Simulation summary

compound & space group & method & result \\
\hline
HgZnPdF6 & P-31c, No. 163 & DFT-r2SCAN & m_n* parallel to the (001) plane 0.48 m_0; c-axis electron effective mass 0.50 m_0 \\
SbBO3 & P-1, No. 2 & r2SCAN+rVV10 & effective electron mass at 22° to the a* axis 0.82 m_0; effective mass of electrons at an angle of 17° to [11−1] 1.1 m_0; effective mass of electrons at an angle of 4° to [101] 2.9 m_0 \\
NaCrNpO6 & C2/c, No. 15 & DFT-r2SCAN & effective electron mass in the b direction 43 m_0 \\
C16H16BrNO2 & P-1, No. 2 & r2SCAN+rVV10 & effective electron mass at 6° to the a* axis 2.4 m_0; effective mass of electrons at an angle of 18° to [011] 3.6 m_0; m_e* at 20° from b 12 m_0 \\
AlBO3 & Pnma & DFT-r2SCAN & electron effective mass along the a axis 1.1 m_0; effective electron mass in the b direction 1.1 m_0; c-axis electron effective mass 1.3 m_0 \\
Ca4PSe2Br & P2/m, No. 10 & r2SCAN+rVV10 & effective electron mass in the b direction 0.31 m_0; electron effective mass along [101] 0.32 m_0; electron effective mass along [10−1] 1.5 m_0 \\
CsSrBrCl2 & P4/mmm, No. 123 & r2SCAN+rVV10 & m_n* parallel to the (001) plane 0.41 m_0; c-axis electron effective mass 0.40 m_0 \\
C8H2Ni2O6 & R-3 & r2SCAN+rVV10 & c-axis electron effective mass 36 m_0 \\
CsNaZnBr4 & P21/m, No. 11 & r2SCAN+rVV10 & effective electron mass in the b direction 0.36 m_0; electron mass 6° off the c-axis 0.38 m_0; effective electron mass at 6° to the a* axis 0.39 m_0 \\
NiSn2F6 & C2/c, No. 15 & r2SCAN+U & electron mass 20° off the c-axis 1.3 m_0; effective electron mass in the b direction 1.4 m_0; effective mass of electrons at an angle of 3° to [101] 2.9 m_0 \\
RbTl2TmI6 & R3, No. 146 & r2SCAN+rVV10 & m_n* parallel to the (001) plane 3.3 m_0; c-axis electron effective mass 1.9 m_0 \\
KCdNiCl6 & C2 & r2SCAN+U+rVV10 & effective electron mass in the b direction 2.3 m_0 \\
RbNb2PSe10 & Pc & r2SCAN+rVV10 & electron mass 2° off the c-axis 1.9 m_0; effective electron mass at 2° to the a* axis 7.9 m_0; effective electron mass in the b direction 11 m_0 \\
Cs5PmO4 & Pmmn, No. 59 & r2SCAN+rVV10 & electron effective mass along the a axis 0.43 m_0; effective electron mass in the b direction 0.55 m_0; c-axis electron effective mass 0.58 m_0 \\
MnGe3I8 & R-3m, No. 166 & r2SCAN+U+rVV10 & m_n* parallel to the (001) plane 0.29 m_0; c-axis electron effective mass 1.6 m_0 \\
Ag2HgICl3 & Cm, No. 8 & r2SCAN+rVV10 & effective mass of electrons at an angle of 14° to [10−1] 0.30 m_0; effective mass of electrons at an angle of 25° to [101] 0.46 m_0; effective electron mass in the b direction 0.56 m_0 \\
CdRu2O6 & P-31m, No. 162 & DFT-r2SCAN & m_n* parallel to the (001) plane 1.1 m_0; c-axis electron effective mass 2.4 m_0 \\
K4OIBr & I4mm, No. 107 & r2SCAN+rVV10 & m_n* parallel to the (001) plane 0.39 m_0; c-axis electron effective mass 0.44 m_0 \\
Ba4Sr2La2Co4O15 & Cc, No. 9 & r2SCAN+U & effective electron mass in the b direction 33 m_0; electron effective mass along [101] 42 m_0 \\
MnGeOTe & P21/m, No. 11 & DFT-r2SCAN & effective electron mass at 4° to the a* axis 0.32 m_0; effective electron mass in the b direction 0.96 m_0; electron mass 4° off the c-axis 1.7 m_0 \\
BeAl2B28 & P1 & DFT-r2SCAN & effective mass of electrons at an angle of 15° to [1−10] 0.54 m_0; electron effective mass at 16° from the normal to the ab plane 0.72 m_0; effective mass of electrons at an angle of 20° to [110] 2.1 m_0 \\
Rb2CaF4 & I4/mmm, No. 139 & DFT-r2SCAN & m_n* parallel to the (001) plane 0.52 m_0; c-axis electron effective mass 0.60 m_0 \\
Rb2PO3 & C2/m, No. 12 & DFT-r2SCAN & electron effective mass along the a axis 0.63 m_0; effective electron mass in the b direction 0.77 m_0; electron effective mass perpendicular to the ab plane 1.8 m_0 \\
IrNb3(PO4)6 & R3, No. 146 & DFT-r2SCAN & m_n* parallel to the (001) plane 7.4 m_0; c-axis electron effective mass 6.4 m_0 \\
InTiVCl6 & C2/c, No. 15 & r2SCAN+U+rVV10 & effective mass of electrons at an angle of 2° to [101] 6.2 m_0; electron effective mass at 27° from the a axis 27 m_0 \\
EuB5O7F3 & Cmc21, No. 36 & DFT-r2SCAN & effective electron mass in the b direction 0.56 m_0; c-axis electron effective mass 0.64 m_0; electron effective mass along the a axis 0.71 m_0 \\
CaSiN2 & Pna21 & DFT-r2SCAN & electron effective mass along the a axis 1.4 m_0; c-axis electron effective mass 2.6 m_0; effective electron mass in the b direction 6.2 m_0 \\
Rb3Bi2ScSe6 & C2/m, No. 12 & r2SCAN+rVV10 & electron effective mass along the a axis 0.33 m_0; effective electron mass in the b direction 0.36 m_0; electron effective mass perpendicular to the ab plane 7.5 m_0 \\
C8H8N2S & P-1, No. 2 & r2SCAN+rVV10 & electron effective mass along [11−1] 1.5 m_0; effective mass of electrons at an angle of 9° to [1−10] 3.4 m_0; effective mass of electrons at an angle of 10° to [101] 6.6 m_0 \\
SrMoF6 & C2/m, No. 12 & r2SCAN+U & effective electron mass in the b direction 4.1 m_0; c-axis electron effective mass 4.9 m_0 \\
InCr2VO6 & R3 & r2SCAN+U & m_n* parallel to the (001) plane 36 m_0 \\
CoSc7Cl12 & R-3, No. 148 & DFT-r2SCAN & m_n* parallel to the (001) plane 35 m_0; c-axis electron effective mass 12 m_0 \\